Simulation summary

Within B3LYP-D4/C-PCM with no outer waters, [Co(C2H3O2)2(H2O)4]+ in water (octahedral, singlet, ligand bound by 2 carboxyl O; ligand, in any protonation state: acetate) is found to have a shortest Co–O(carboxyl) bond length of 1.886 Å, a greatest interatomic distance between cobalt and a carboxyl oxygen bonded to it of 1.897 Å, a d_min(Co–OH2) of 1.905 Å and a maximum Co–O(water) bond length of 1.957 Å.

aqueous [Co(C6H6O7)(H2O)3]⁺ (octahedral, singlet, ligand bound by 1 alcohol OH and 2 carboxyl O, protonated at carboxyl O and coordinated alcohol O; ligand, in any protonation state: citrate) was studied in B3LYP-D4/C-PCM with no outer waters (remark: a species may have a lower form), where its shortest Co–O(carboxyl) bond length equals 1.864 Å, its greatest interatomic distance between cobalt and a carboxyl oxygen bonded to it equals 1.869 Å, its bond length between cobalt and the ligand's alcohol OH equals 1.894 Å, its d_min(Co–OH2) equals 1.940 Å and its maximum Co–O(water) bond length equals 1.951 Å.